Task: estimate the rev-vdW-DF2 with spin-orbit coupling result for a 3-layer InSe slab with the stacking sequence AbbA BccB CaaC (sites lettered from the bottom, anions in capitals, doped by two symmetric gates, carriers at 300 K, atoms held fixed) (remark: not checked against measurements).
Answer: fraction of carriers in layer 1 from the bottom at a hole density of 3×10¹³ cm⁻² 0.29, fraction of carriers in layer 2 from the bottom at a hole density of 3×10¹³ cm⁻² 0.42, fraction of carriers in layer 3 from the bottom at a hole density of 3×10¹³ cm⁻² 0.29, fraction of carriers in layer 1 from the bottom at a hole density of 1×10¹³ cm⁻² 0.27, fraction of carriers in layer 2 from the bottom at a hole density of 1×10¹³ cm⁻² 0.45 and fraction of carriers in layer 3 from the bottom at a hole density of 1×10¹³ cm⁻² 0.27